First-principles data

With optB88-vdW on rev-vdW-DF2 geometries, we obtain for an ordered monolayer of the phosphonic acid C6H7O3P (R-PO(OH)2 → RPO3H* + ½ H2, R = phenyl) on bare (110) surface of RuAl (coverage 3.99 molecules nm⁻², 2 per surface cell) (remark: this kind of calculation missed its lab check; r2SCAN+rVV10's magnetism here may be an artefact; such changes were mostly too negative; noisy by about 0.05 eV) a change in work function on coating of -1.67 eV.

With r2SCAN on HSE06 geometries, we obtain for substitutional Fe in C in Fd3̄m, cubic (charge -1, spin 1/2, about C3v symmetry, nucleus: C with 4 C at 1.52 to 1.55 Å, 3.97 Å from the atom with the most spin, mean of 3 alike) (remark: in a test radical the isotropic part was over 25% off the all-electron value) an isotropic ¹³C hyperfine coupling a of 14.4 MHz and an axial ¹³C hyperfine coupling b (A∥ = a + 2b) of 1.17 MHz.

With RPBE//r2SCAN+rVV10, we obtain for the reaction AlBr* + F* + SiBr4(g) → AlBr2* + SiFBr3(g) at a top Al atom (originally bonded to 6 F) on α-AlF₃(011̄2) at its sixfold-coordinated site (periodic surface cell, 1.92 nm² in area) (remark: not checked against measurements; a state may be metastable) a reaction energy of the ligand's uptake of 0.77 eV.

Calculations on a Si-vacancy complex in Ge (M_tot = 1 μ_B at q = -1, M_tot = 2 μ_B at q = -2) with HISS (remark: the spin is unsure; the pair isn't bound at some charges; such values missed their lab check) yield a vertical emission energy if radiative (electron capture at charge -1) of 0.42 eV, a vertical photoionization energy (electron release from charge -2) of 0.63 eV, a vertical emission energy if radiative (hole capture at charge -2) of 0.44 eV and a vertical photoionization energy (hole release from charge -1) of 0.65 eV.

Calculations on substitutional C on the Si site near the SiO₂/4H-SiC(11̄00) interface (0.3 Å into the amorphous SiO2 from interface 1, at a site bonded to 1 C + 3 O, Fermi level at the VBM of 4H-SiC, against graphite and Si) with HISS (remark: one site in one model; not checked against measurements) yield a formation energy (charge +2) of 6.00 eV, a formation energy (charge +1) of 5.59 eV and a formation energy (charge 0) of 5.35 eV.

With r2SCAN+rVV10 on r2SCAN geometries, we obtain for an added nickel atom in densified amorphous SiO₂ (charge -1, Fermi level at the gap centre, ⟨lowest-energy site⟩ averaged over the simulation cells) (remark: not checked against measurements; the glass is a bond-switching model) a solution energy (against bulk Ni) of 4.47 eV and a solution energy (against a free Ni atom) of -0.38 eV.

Calculations on the band of the umbrella of SiH3 bonded to Si (2 modes per cell) at the reacting site after the step Si2H6(g) → SiH3* + SiH3* (at the two atoms of one dimer (bare Si and bare Si)) on otherwise H-saturated 2×1 Si₀.₇₅Ge₀.₂₅(001) surface (computational cell 2.4 nm² in area) with rev-vdW-DF2 (remark: the product may have lower forms) yield a harmonic wavenumber (intensity-weighted mean) of 829 cm-1.

With harmonic transition-state theory on optB88-vdW//rev-vdW-DF2, we obtain for SiBr₂I* → SiBr₂* + I* on the Si-terminated Mo₅Si₃(110) surface (remark: the same calculation in rev-vdW-DF2 missed its lab check on barriers; further bonds break past the saddle) a log10 of the forward rate constant in s⁻¹ (200 °C) of 11.1, a log10 of the forward rate constant in s⁻¹ (300 °C) of 11.4, a log10 of the forward rate constant in s⁻¹ (400 °C) of 11.6 and a log10 of the backward rate constant in s⁻¹ (300 °C, per site at unit coverages) of 1.8.

With PBEsol, we obtain for interstitial N (Nᵢ) diffusion in cubic Sc₂O₃ in Ia3̄, cubic (path: the lowest for long-range travel, charge +3) (remark: a rival form or path lies close; not checked against measurements) a lowest principal value of the saddle's elastic dipole less the ground state's orientation average (positive if it expands the crystal) of -7.2 eV, a middle principal value of the saddle's elastic dipole less the ground state's orientation average (positive if it expands the crystal) of -4.3 eV and a highest principal value of the saddle's elastic dipole less the ground state's orientation average (positive if it expands the crystal) of 1.9 eV.

Calculations on an N atom (in C2H7N, which has no bond to the surface; bonded to H and 2 C; accepting an H bond from O, donating an H bond to O) of reacted Hf(NMe2)4 (split into C6H19HfN3 (with H from the slab, on Hf and O) and C2H7N (with H from the slab, with no bond to the surface)) on hydroxyl-covered m-HfO₂(1̄11) with terminal OH at 2.3/nm², bridging OH at 2.3/nm² and H₂O at 2.3/nm² (0.76 nm⁻² coverage) with r2SCAN ΔSCF on r2SCAN+rVV10 geometries (remark: not checked against measurements; other products may be lower) yield a core-level N 1s binding-energy shift (relative to N bonded to 2 C and Hf in gaseous Hf(NMe2)4) of 1.85 eV, an initial-state part of the N 1s shift (relative to N bonded to 2 C and Hf in gaseous Hf(NMe2)4) of 2.01 eV and a final-state (screening) part of the N 1s shift (relative to N bonded to 2 C and Hf in gaseous Hf(NMe2)4) of -0.16 eV.

With ωB97M-V/SMD//B3LYP-D4, we obtain for N(CH₃)₄⁺-assisted Si–N cleavage by aqueous OH⁻ in the Si(CH₂SiH₃)(OH)₂-NHSiH₃ model of SiCN (with 3 extra water molecules treated explicitly, 1 mol L⁻¹ preassembled etchant, via an associative pathway) (remark: this method missed its lab check) an electronic energy of the product complex relative to the separated reactants of -107.2 kJ/mol.

With rev-vdW-DF2, we obtain for Co/Si-terminated CoSi₂(110): SiI₃OC(CH₃)(CHC(CH₃)(O))* -> acac* + SiI₃* (acac: acetylacetonate) (remark: not checked against measurements; a lower, chelated state may have been missed) a reaction energy (each species adsorbed separately) of -1.09 eV.

Calculations on the vacancy next to Li in an interstitial position in Si (charge +1, spin 1, about C3v symmetry, nucleus: Si with 4 Si at 2.36 Å, 5.82 Å from the atom with the most spin, mean of 3 alike) with DD-PBE0 on HSE06 geometries yield a net spin on the atom (in its Voronoi cell) of 0.013 electrons.

With PBEsol, we obtain for the band of the Si-O stretch of OH bonded to Si (the lower in wavenumber of 2 such; one mode per cell) at the reacting site before the step O-SiHCl2* + H2O → O-SiHCl(OH)* + HCl (earlier: SiHCl3 binds at O-H and loses Cl as HCl) on amorphous SiO₂ surface carrying 4.1 × 10¹⁴ OH/cm² (computational cell 1.5 nm² in area) (remark: not checked against measurements; one small patch, and a learned potential made the glass; rough, from few k-points) an infrared intensity (per cell, summed over both in-plane directions) of 420 km/mol.

With ωB97X-D3(BJ), we obtain for the gas-phase addition RuO4 + SiCl(CH3)3 → RuO3(Si(CH3)3(O))Cl a Hirshfeld charge on the Ru in the first reactant of 1.07 e, a Si-Cl distance (reacting bond in the second reactant) of 2.08 Å, a Si-Cl Mayer bond order (reacting bond in the second reactant) of 1.09 and a Hirshfeld charge on the Si in the second reactant of 0.39 e.

With ωB97M-V/SMD//B3LYP-D4 with no outer waters, we obtain for aqueous [CeBr(H2O)8]³⁺ (tricapped trigonal prismatic, singlet) a HOMO energy of -10.251 eV, a LUMO energy (may be a diffuse state) of -3.311 eV, a continuum solvation energy of -1869.9 kJ/mol and a dipole moment (about the center of mass) of 21.64 D.

With PBEsol on r2SCAN geometries, we obtain for a primary N recoil in BN in F4̄3m, cubic (primary knock-on atom with 4 bonds to B, initial kinetic energy 32.6 eV, directed along [-0.08 -1 -0.75], 33° from head-on with a bonded neighbor, aimed 0.4 Å wide of the N atom 2.5 Å ahead, one 184-atom simulation at 0 K) (remark: not checked against measurements) a potential energy over the perfect crystal's (at the trajectory's highest frame) of 24.85 eV.

With r2SCAN on HSE06 geometries, we obtain for an Al substitutional on Si next to an Y substitutional on Hf in zircon-type HfSiO₄ (charge -1, spin 1/2, about Cs symmetry, nucleus: O with 1 Si at 1.63 Å and 2 Hf at 2.11 to 2.29 Å, 2.73 Å from the atom with the most spin, mean of 2 alike) (remark: in a test radical the isotropic part was over 25% off the all-electron value) an isotropic ¹⁷O hyperfine coupling a of -7.55 MHz and an axial ¹⁷O hyperfine coupling b (A∥ = a + 2b) of -7.50 MHz.

Calculations on the reaction MeOH → OMe* + H* (dissociative adsorption) on clean r-TiO₂(110) (slab model with a 1.15 nm² lateral cell) with transition-state theory on rev-vdW-DF2//r2SCAN+rVV10 (remark: r2SCAN+rVV10 missed its lab check on barriers; sensitive to the slab's thickness) yield a log10 of the rate constant of crossing the barrier in s⁻¹ (from the adsorbed state, 100 °C) of 12.0.

With r2SCAN, we obtain for Pd₂Si in P6̄2m, hexagonal (Fe₂P prototype, fully relaxed shear in the (011̄0)[0001] slip system) (remark: past the first instability in r2SCAN) a strain energy (at 18.4% shear strain) of 130.2 meV/atom, a strain energy (at 19.2% shear strain) of 134.9 meV/atom and a strain energy (at 21% shear strain) of 139.4 meV/atom.

Calculations on the breaking of the W-O bond in a cluster model of WO₃, WO₂(OH)-OWO₂OH, on reaction with Cl⁻ in the aqueous phase (extra explicit waters: 3, etchant: 1 M, path: new group binds to the metal first) with LC-ωPBE-D3(BJ)/SMD//B3LYP-D4 (remark: this method missed its lab check; no saddle was found, so a constrained structure stands in for it; includes the metal's uptake of water; the metal may hold too few waters; forms with a further bridge, which can be much lower, were left out) yield a Gibbs energy of the second transition state relative to the separated reactants (W-O breaks, 25 °C) of -10.0 kJ/mol.

With ωB97X-D3(BJ), we obtain for the reactant adduct in the vapor-phase protolysis step RuClF₄ + HCl → RuCl₂F₃ + HF (multiplicity = 4) an entropy at 298 K and 1 bar relative to the separated reactants of -121.8 J/(mol K), a total Hirshfeld charge on the first reactant's atoms of -0.23 e and a net spin population on the first reactant's atoms of 3.00.

With r2SCAN, we obtain for a C substitutional on O next to a Zr substitutional on Al in α-Al₂O₃ in R3̄c, rhombohedral (defect charge of +1) (remark: such values missed their lab check) an initial-state O 1s binding-energy shift from the perfect crystal (one atom 4.6 Å from the defect's centre) of 0.56 eV and an initial-state O 1s binding-energy shift from the perfect crystal (one atom 5.4 Å from the defect's centre) of 0.57 eV.

Calculations on the reaction Zn-O + NH3 → Zn-NH2 + H-O of one molecule with one Zn-O bond in ZnSnO₃ in the amorphous state (at one 1.96 Å bond picked for a low product, with the attacked Zn bonded to 4 O, and the leaving O to 3 Zn and 1 Sn at angles of 98°, 109° and 148° to the bond, in the product) with r2SCAN+rVV10 (remark: a learned potential made the glass; other bonds change too; the attacked bond doesn't fully break) yield a distance from the attacked Zn to the leaving O of 2.05 Å, a distance from the attacked Zn to the molecule's N of 2.00 Å, a distance from the molecule's N to the transferred H of 3.12 Å and a distance from the leaving O to the transferred H of 0.98 Å.

With LDA, we obtain for polar orthorhombic (Pca21) HfO₂ with Na on 6.25% of the cation sites and compensating vacancies on 4.69% of the O sites (0 GPa, Hf₃₀Na₂O₆₁ quasirandom supercell, single configuration, single domain, 1-axis on the long axis, 3-axis on the polarization vector as defined from cubic fluorite) (remark: not checked against measurements; the polar phase is strongly distorted) a piezoelectric constant d31 of 16.3 pm/V, a piezoelectric constant d32 of -8.2 pm/V, a piezoelectric constant d15 of 5.3 pm/V and a piezoelectric constant d24 of 15.2 pm/V.

Calculations on an O vacancy in amorphous Ga-Zn oxide (Ga:Zn = 1:5) (mean over samples) with r2SCAN + transition-state theory (remark: a learned potential made the glass; not checked against measurements) yield a log10 of the defect's diffusivity in cm²/s (charge +2, at 100 °C) of -21.4.

Calculations on the reaction AlI* + H* → Al* + HI* on Al/Cu-terminated θ-CuAl2(101) with r2SCAN+rVV10//rev-vdW-DF2 (remark: this method puts whole depositions too far uphill) yield a reaction energy (each species adsorbed separately) of 1.71 eV.

With binary-encounter-Bethe (BEB) theory on G0W0 levels//ωB97X-D3(BJ), we obtain for gaseous ZnCl2(NH3) (name: amminedichlorozinc) (remark: not checked against measurements) a total electron-impact ionization cross section at 100 eV of 12.6 Å², a total electron-impact ionization cross section at 200 eV of 10.4 Å², a total electron-impact ionization cross section at 500 eV of 6.43 Å² and a total electron-impact ionization cross section at 1000 eV of 4.03 Å².

With ωB97X-D3(BJ), we obtain for the gas-phase OA reaction Rh(hfac)(CO) + SiH₂Cl₂ ⟶ RhH(SiHCl₂)(hfac)(CO) (hfac: hexafluoroacetylacetonate) a Hirshfeld charge on the Rh in the first reactant of 0.31 e, a Si-H distance (reacting bond in the second reactant) of 1.47 Å, a Si-H Mayer bond order (reacting bond in the second reactant) of 0.94 and a Hirshfeld charge on the Si in the second reactant of 0.35 e.

With r2SCAN+rVV10, we obtain for anatase-type TiO₂ containing 1 interstitial H and 1 Ti-site Bi for every 16 formula units (zero-stress geometry in Pm, lowest-energy atomic arrangement found, directions of the perfect anatase cell, taking a ≤ b) (remark: not checked against measurements; includes local shifts around the defects) a mean polar displacement of Ti along a of 0.001 Å, a mean polar displacement of Ti along b of 0.000 Å, a mean polar displacement of Ti along c of 0.014 Å and an ionic polarization from formal charges of 3.1 μC/cm².

With PBEsol, we obtain for decohesion at a (0001) layer of interstitial helium atoms in Co in P6₃/mmc, hexagonal (4.78 He atoms/nm² (1 per 4 primitive in-plane cells), charge-neutral supercell, cleavage plane between atomic layers 1.98 Å apart, He in the crystal prior to cleavage) a Bader charge of He of -0.15 e, a shortest He-Co distance of 1.645 Å, a magnetic moment of He of 0.02 μB and an expansion normal to the sheet of 0.26 Å.

With r2SCAN on r2SCAN+rVV10 geometries, we obtain for intact adsorbed Hf(NMe2)4 on monoclinic ZrO₂(1̄11) hydroxylated to 4.5 bridged OH groups/nm² (0.75 nm⁻² coverage) (remark: a bond of the surface opens) a shift of the vacuum level by the adsorbate (relative to the adsorbate-free surface) of -0.28 eV.